DFT results

an α-In2Se3-type monolayer of Ga2SSe2 (S-Ga-Se-Ga-Se from the bottom), the polar form is the one with its fourfold metal below, in a form with the polarity reversed, on its own relaxed lattice by r2SCAN meta-GGA (remark: not checked against measurements) => energy relative to the polar phase 30.19 meV per 5-atom cell
In2S2Se quintuple layer of α-In2Se3 type (S-In-Se-In-S from the top), in a form that is polar, but stacked as AbBaC, on the polar form's lattice by r²SCAN+rVV10 (remark: not checked against measurements) => energy relative to the polar phase 3.25 meV per 5-atom cell
1L Al2SSe2 (α-In2Se3 prototype, bottom→top S-Al-Se-Al-Se), the polar form is the one with its fourfold metal below, in a form with sixfold metals and the middle anion off-centre, on its own relaxed lattice by r²SCAN+rVV10 (remark: not checked against measurements) => energy relative to the polar phase 83.60 meV per 5-atom cell
α-In2Se3-type monolayer of AlGaTe3 (Te-Al-Te-Ga-Te from the bottom), AbBaC stacking (polar) at the polar form's lattice, energy zero at the polar form with the 4-fold metal below by r2SCAN meta-GGA (remark: not checked against measurements; the gap closes away from the polar form, so it's sensitive to the k-mesh; the polar form is unstable) => energy relative to the polar phase -2.48 meV per 5-atom cell